## gaseous ReCl, name: rhenium monochloride
ωB97M-V//ωB97X-D3(BJ) results
remark: a ground state's spin is unsure
Re 6s component of the MO emptied upon vertical ionization: 73 %
Re 5d component of the MO emptied upon vertical ionization: 25 %
r_rms (ionized orbital, vertical ionization): 1.7 Å

## gaseous ReO(NH2), name: amidooxorhenium
ωB97M-V//ωB97X-D3(BJ) results
Re 6s component of the MO emptied upon vertical ionization: 48 %
Re 5d component of the MO emptied upon vertical ionization: 45 %
O 2p component of the MO emptied upon vertical ionization: 4 %
r_rms (ionized orbital, vertical ionization): 1.5 Å